{"compound": "6H-perovskite LiBa3Ir2O9", "method": "r2SCAN shifted to the HSE06 gap", "refractive index at 589 nm": 1.76}
{"compound": "CeOI", "space_group": "No. 129", "method": "r2SCAN+rVV10 shifted to the HSE06 gap", "refractive index at 589 nm (across c)": 2.05, "refractive index at 589 nm (along c)": 1.98}